According to r2SCAN meta-GGA, KLiTa$_4$Te$_3$ (No. 63) has an energy of formation of -0.58 eV/atom. According to r2SCAN+rVV10, Rb$_3$BaGd$_2$Lu$_2$O$_7$N (No. 8) has an energy of formation of -2.75 eV/atom. At the r2SCAN+rVV10 level, LaBi$_{26}$MnSe$_{18}$S$_3$ (No. 146) shows an energy of formation of -0.41 eV/atom. According to r2SCAN meta-GGA, TlTa$_6$S$_4$ (No. 26) has an energy of formation of -0.76 eV/atom.